First-principles data

compound  space group  case  theory  remark  result
zinc-blende Si0.5Ge0.5  -  O interstitial adjacent to a H interstitial, an ordered alloy, charge 0, spin 1/2, about Cs symmetry, nucleus: O with 1 Si at 1.63 Å and 1 Ge at 1.85 Å, part of the defect, 2.6 Å from the atom with the most spin  r2SCAN on HSE06 geometries  this charge is never the stable one; in a test radical the isotropic part was over 25% off the all-electron value  ¹⁷O hyperfine coupling (Axx + Ayy + Azz)/3 -81.9 MHz; ¹⁷O anisotropic hfi parameter (A∥ − a)/2 -3.34 MHz
gas-phase oxidative addition Rh(C2H4)(acac) + SiH4 → RhH(C2H4)(SiH3)(acac)  -  acac: acetylacetonate  ωB97X-D3(BJ)  the bond is only partly broken in the product  reaction entropy ΔSr (298 K, 1 bar) -148.9 J/(mol K); ΣZPE(products) − ΣZPE(reactants) 11.8 kJ mol⁻¹
free-standing (100) slab of polar orthorhombic (Pca21) Hf0.5Zr0.5O2 with 6 cation layers  -  polar axis c, Hf and Zr in alternate planes, 1×2 cell, bare, doped with 2 Y for Hf and 1 O vacancy per 51 Å² cell, dopants in the second cation layer at the face with the lower vacuum level before doping  PBEsol on r2SCAN+rVV10 geometries  the same calculation in r2SCAN+rVV10 missed its lab check; the doped film is only metastable; the doped film is only metastable with the dopants in the middle  E_seg (vs. film center, negative = favorable) -0.066 eV per Y
reaction GeCl2Br(g) + e⁻ → GeClBr⁻(g) + Cl(g)  -  -  B2GP-PLYP-D3(BJ)//ωB97X-D3(BJ)  not checked against measurements  thermodynamic threshold energy at 0 K 0.45 eV
free-standing (101) slab of polar orthorhombic (Pca21) Hf0.5Zr0.5O2 with 6 cation layers  -  P ∥ c, alternating Hf/Zr planes, 3 H2O(ads) per face and 1 H⁺ moved (P+ face → P− face) per 37 Å²  r2SCAN+rVV10  not checked against measurements  ⟨dM–O⟩ for μ_3-O at the positive polar surface 2.09 Å; mean net Bader charge of O coordinated to 3 metal atoms at the positive polar face -1.32 e; mean bond distance to the cation for 1-coordinate OH on the positively polarised face 2.00 Å; average QTAIM charge of OH with 1 cation neighbor at the surface with positive polarization charge -0.67 e; average cation–OH bond length for 2-fold coordinated OH on the positive polar surface 2.20 Å; average net Bader charge of 2-fold cation-coordinated OH at the positive polar surface -0.69 e
BH2Cl(a) → BHCl(a) + H(a) on the Cu(111) facet  -  -  optB88-vdW//rev-vdW-DF2  not checked against measurements  surface reaction energy ΔE, each adsorbate in its own cell 0.35 eV
silicon  Fd-3m  ordered Mg-for-Si substitution (1 per 16 Si sites), cell formula Si15Mg, SG F-43m, charge 0, tensile axis [111], other σij = 0  PBEsol  the structure may change to another form before the highest stress  tensile Cauchy stress σ at a strain of 17.5% 14.3 GPa; tensile Cauchy stress σ at a strain of 18.8% 13.7 GPa; tensile Cauchy stress σ at a strain of 20% 14.5 GPa
In-Ga-Zn oxide (amorphous, 1:1:4 metal atomic ratio)  -  Ga atom (bonded to 4 O; 3.17 Å from the defect) at an O vacancy holding two H (charge +2; as one H on metal and a hydroxyl; the missing O was bonded to 2 Ga and 1 Zn; nearest metals Ga at 1.8 Å, Zn at 1.9 Å, Ga at 2.0 Å, Ga at 3.2 Å and Ga at 3.4 Å)  LAK on r2SCAN geometries  such values missed their lab check; a learned potential made the glass  ⁷¹Ga QCC (C_Q) -8.1 MHz
orthorhombic Pca2_1 Hf0.5Zr0.5O2 with Al and Ge on 12.5% and 6.25% of the cation sites and compensating V_O on 3.12% of the O sites  -  at zero stress, one Hf13Zr13Al4Ge2O62 SQS realization, spatially uniform switching, roles of polar and spacer layers exchanged  HSE06 on r2SCAN+rVV10 geometries  the polar phase is strongly distorted; the band's highest image may be no saddle; another path to the same state is lower  computed VBM–CBM gap (at the transition state) 5.43 eV
4H-silicon carbide  P63mc  O interstitial adjacent to C on the Si site, 4H polytype, charge 0, on the Si site with 4 C at 1.88 to 1.89 Å and the C site with 4 Si at 1.88 to 1.90 Å, atom: Si with 1 O at 1.61 Å and 3 C at 1.84 to 1.85 Å, 1.6 Å from the defect  HSE06 ΔSCF on r2SCAN geometries  such values missed their lab check; the frozen core may make Si's shifts 10 to 20% too large  silicon 2p core-electron binding energy minus its value at the same site in the defect-free lattice 0.24 eV; Si 2p XPS chemical shift vs. the mean of all silicon sites in the defect-free crystal 0.26 eV
In-Ga-Zn oxide (amorphous, 5:1:3 metal atomic ratio)  -  Zn atom (bonded to 4 O; 3.75 Å from the defect) at interstitial H (charge -1; as H on metal; nearest metals Zn at 1.7 Å, Ga at 1.7 Å, Zn at 2.8 Å, Zn at 2.9 Å and Ga at 3.1 Å)  LAK on r2SCAN geometries  such values missed their lab check; a learned potential made the glass; usually not the lowest form at this charge; includes a lasting rearrangement of the glass  electric quadrupole interaction constant C_Q(⁶⁷Zn) 25.0 MHz
orthorhombic calcium monosilicide  Cmcm  0.2 at.% Si-rich  r2SCAN + transition-state theory with r2SCAN vibrations  this method missed its lab check on diffusion in compounds; a lower path may exist; uses lower magnetic states in which it wasn't relaxed  activation energy for net-transport (non-tracer) diffusion of Ca along the c axis at 300 °C 0.85 eV; log₁₀(Dc / cm² s⁻¹) for net Ca transport at 100 °C (non-tracer) -17.6; log₁₀(Dc / cm² s⁻¹) for net Ca transport at 300 °C (non-tracer) -13.6; log₁₀(Dc / cm² s⁻¹) for net Ca transport at 400 °C (non-tracer) -12.5; Arrhenius pre-exponential term for net Ca transport diffusivity along [001], not tracer diffusivity 8e-07 cm²/s; c-axis diffusion activation volume of Ca for net transport, not tracer diffusion 0.96 atomic volumes
aluminum nitride  -  substitutional Si on the Al site adjacent to substitutional O on the N site, lowest-energy configuration for each charge state  HSE06  not checked against measurements  ΔEf (q = 0) at a hydrostatic volume change ΔV/V0 = -1.5% 45 meV; ΔEf (q = 0) at a hydrostatic volume change ΔV/V0 = +1.5% -47 meV; formation enthalpy change of the defect in charge state 0 with -2% equibiaxial strain in the (001) plane 34 meV; formation enthalpy change of the defect in charge state 0 with +2% equibiaxial strain in the (001) plane -148 meV; change in defect formation energy at -1% strain under uniaxial stress along [100] for charge state 0, most favorable orientation -45 meV; change in defect formation energy at +1% strain under uniaxial stress along [100] for charge state 0, most favorable orientation -60 meV
CH4 on p(2×1)-O/W(110), 0.5 ML O in threefold hollows  -  molecularly adsorbed at 0.88 per nm²  rev-vdW-DF2  not checked against measurements  binding energy to the surface (negative if bound) -0.15 eV
CH3CH2CH3 on the γ-TiAl(110) surface terminated by Al  -  -  detailed balance with unit sticking on r2SCAN+rVV10//rev-vdW-DF2  the same calculation in rev-vdW-DF2 missed its lab check on binding energies; the slab's lower magnetic state isn't used  log10 k_des(200 °C) in s⁻¹ 12.7; log10 k_des(300 °C) in s⁻¹ 13.0; log10 k_des(400 °C) in s⁻¹ 13.2
gas-phase reaction Hf(MeCp)2(CH3)2 + SiH3NHSiH3 → Hf(N(SiH3)2)(MeCp)2(CH3) + CH4  -  second reactant: a molecular model of an imide bridge; surface modeled: silicon nitride  ωB97M-V//ωB97X-D3(BJ)  not checked against measurements  enthalpy of activation at 298 K (singlet pathway, from separated reactants) 56.0 kJ mol⁻¹
free pair of neutral selenium and thallium atoms  -  lowest-energy electronic solution found, vs. two non-interacting atoms  scalar-relativistic r2SCAN  not checked against measurements  interaction energy ΔE_int at 0.35 Å 9449.4 eV; interaction energy ΔE_int at 0.4 Å 6525.6 eV; interaction energy ΔE_int at 0.45 Å 4609.4 eV; interaction energy ΔE_int at 0.5 Å 3283.1 eV; interaction energy ΔE_int at 0.6 Å 1751.4 eV; interaction energy ΔE_int at 0.7 Å 1012.1 eV
bare Ru(0001)  -  reaction Hf(NMe2)4 → Hf(NMe2)3* + NMe2* (Hf(NMe2)4 = tetrakis(dimethylamido)hafnium) at a full inhibitor layer of aniline (bound by aniline → C6H6N* + ½ H2; 1.9 per nm²), 1.57 nm² cell  optB88-vdW//r2SCAN+rVV10  not checked against measurements; from a constrained structure, not a true saddle  transition-state energy relative to the separated reactants 0.36 eV; activation energy from the adsorbed state 1.56 eV; ΔETS = ETS(with inhibitor) − ETS(without inhibitor), best site on each surface 2.92 eV
oxygen vacancy (V_O) in amorphous indium gallium zinc oxide with In:Ga:Zn = 1:1:2  -  average over samples  HISS  a learned potential made the glass; not checked against measurements  E_CBM − ε(+2/0), each charge state in its own ground-state site 0.23 eV
amorphous In-Zn oxide (In:Zn = 1:3)  -  interstitial H (charge -1; with two electrons trapped on metals)  r2SCAN  not checked against measurements; a learned potential made the glass; without the cell's charged background, about 0.2 eV higher per unit of positive charge; with the core hole its sign may differ; most sites may ionize in a larger cell; some sites include a lasting rearrangement of the glass; most sites are probably less stable than at charge +1  initial-state O 1s BE shift (avg. over non-OH O within 4 Å of the defect vs. same atoms without it, avg. of 16 sites) -0.06 eV; lowest of 16 per-site averages of the initial-state O 1s XPS binding energy shift for non-hydroxyl oxygen within 4 Å of the defect, with respect to the same atoms in its absence -0.22 eV; O 1s core-level shift ΔEB in the initial-state approximation, averaged over O within 4 Å of the defect excluding hydroxyl groups and referenced to those atoms without the defect (highest value among 16 sites) 0.16 eV
h-boron nitride  P63/mmc  H interstitial adjacent to a B vacancy, at the measured lattice, charge -1, spin 1/2, about C2v symmetry, nucleus: N with 3 B at 1.43 to 1.47 Å, 2.45 Å from the atom with the most spin, mean of 2 alike  HSE06  -  isotropic hyperfine parameter A_iso of ¹⁴N 7.12 MHz; nitrogen-14 anisotropic hyperfine parameter (A∥ − a)/2 1.31 MHz; e²Qq/h (¹⁴N) 0.07 MHz; site spin magnetisation (Voronoi-cell integration) 0.020 electrons; s-projected spin magnetization within the atom's PAW sphere 0.003 electrons; p-orbital spin population in the atom's PAW sphere 0.015 electrons
the gas-phase dissociative ionization e⁻ + Si(NMe2) → Si⁺ + NMe2 + 2 e⁻  -  -  ωB97M-V//ωB97X-D3(BJ)  not checked against measurements  thermodynamic threshold energy at 0 K 11.83 eV
O3 on α-cristobalite SiO2 (101) with 4.9 CH3 groups bonded to Si per square nanometre  -  molecularly adsorbed at 0.61 per nm²  r2SCAN+rVV10  at best metastable, as a reacted form is lower in r2SCAN+rVV10  deformation energy of the surface 0.02 eV; adsorbate distortion energy 0.00 eV; ΔE_int of the deformed adsorbate and slab -0.26 eV; nonlocal dispersion contribution to the adsorption energy -0.17 eV; ZPE change on adsorption 0.03 eV; highest normal-mode wavenumber of the adsorbate in the harmonic approximation 1228 cm^-1
gas-phase dissociative electron attachment e⁻ + PH(iPr) → P(iPr) + H⁻  -  -  B2GP-PLYP-D3(BJ)//ωB97X-D3(BJ)  not checked against measurements  thermodynamic threshold energy at 0 K 2.64 eV
an adlayer of CH2CHCH2 on Co/Si-terminated CoSi2(110)  -  1.21 nm² cell  r2SCAN+rVV10//rev-vdW-DF2  not checked against measurements; lies above a mixture of thinner and denser layers in rev-vdW-DF2  mean formation energy per adsorbate at 4.1 per nm², against CH4(g) and H2(g) 2.57 eV; mean formation energy per adsorbate at 5.8 per nm², against CH4(g) and H2(g) 3.10 eV
the gas-phase dissociation GeF4(PH3) → GeF3(PH3) + F  -  -  B2GP-PLYP-D3(BJ)//ωB97X-D3(BJ)  not checked against measurements  BDE at 0 K 5.10 eV
C dangling bond (backed by three C, a C on a Si site of the top layer) with added Cl near the interface of SiO2 on the polar faces of 4H-SiC (model 4)  -  distance from interface 1 1.1 Å, within 4H-SiC, (0001) Si-face in contact with SiO2  HSE06  one site in one model; shallow levels aren't counted; a lower structure may be missing  q (stable for all EF in the 4H-SiC gap) 0.00 e
β-Si3N4(0001) surface terminated with 6.0 F and 6.0 NH per nm²  -  etch step (*N)SiF3 + CHF3(g) → *N(CHF2) + SiF4(g) (CHF3 breaking the last Si-N back bond; once the site has reacted with 2 HF), surface unit cell of 1.50 nm²  r2SCAN+rVV10  -  ΔE_ZPE for the barrier measured from the adsorbed state -0.05 eV; zero-point energy correction to the transition-state energy, relative to the separated reactants -0.03 eV; zero-point energy correction to the pre-reaction adsorption energy 0.02 eV; ΔZPE of reaction (separated reactants → separated products) 0.00 eV
amorphous form of In2O3  -  O atom (bonded to 3 In; 2.96 Å from the defect) at an O vacancy holding one H (charge +1; as H on metal; the missing O was bonded to 4 In; nearest metals In at 2.2 Å, In at 2.2 Å, In at 2.4 Å, In at 2.6 Å and In at 3.6 Å)  r2SCAN  such values missed their lab check; a learned potential made the glass; includes a lasting rearrangement of the glass  electric quadrupole coupling constant C_Q of the O-17 nucleus 3.03 MHz; EFG asymmetry parameter η 0.59
PF on Pt(111)  -  -  rev-vdW-DF2  -  minimum bond length from adsorbed-species phosphorus to surface platinum 2.21 Å; length of the F–P bond in the adsorbed state 1.58 Å
gallium nitride  -  H interstitial adjacent to a Ga vacancy, charge +1, spin 3/2, about Cs symmetry, nucleus: Ga with 4 N at 1.93 to 1.95 Å, 1.95 Å from the atom with the most spin, mean of 2 alike  PBEsol on HSE06 geometries  a state with opposed spins is lower; the ground state is unsure  e²qQ/h for ⁶⁹Ga 8.01 MHz; site spin magnetisation (Voronoi-cell integration) 0.001 electrons
the gas-phase ligand exchange Ti(N(CH3)2)3Cp + AlH3 → TiH(N(CH3)2)2Cp + AlH2(N(CH3)2)  -  -  PBE0-D3(BJ)//ωB97X-D3(BJ)  not checked against measurements; the saddle lies below the separated products; part of the path wasn't followed, so the barrier may be higher  relative enthalpy ΔH of the singlet TS at 298 K (separated reactants as zero) -104.0 kJ mol⁻¹